DFT results

- CdRh6Ir (P4/mmm): HSE elastic constant C44 154.5 GPa, Poisson's ratio (Hill average) 0.269, longitudinal speed of sound in a polycrystal 5.701 km/s, transverse speed of sound in a polycrystal 3.205 km/s, elastic Debye temperature 438.6 K